First-principles data

| formula | symmetry | system | functional | lowest optical phonon at the zone centre (negative if imaginary) [cm⁻¹] |
|---|---|---|---|---|
| Hf₃ZrSi₄ | Pmmm | - | PET-OMat-S (machine-learned potential) | -47.91 |
| Ga₂NP | P4̄m2 | under uniaxial strain of -2.4% in the [100] direction | PET-MAD-S 1.6 (machine-learned potential) | 134.0 |
| PtNi3SiGe3 | Pm | - | DFT-PBE | 90.13 |
| PdFeB | Ima2 | - | MACE-MPA-0 (machine-learned potential) | -158.5 |